Calculated properties

* ZnCaSi$_2$O$_6$ clinopyroxene: PBEsol+D3(BJ) (remark: doubtful: it includes the strain energy of another functional's geometry) E$_{form}$ -2.69 eV per atom
* ZnPb$_2$O$_3$ (Immm): GGA-PBEsol E$_{form}$ -1.15 eV per atom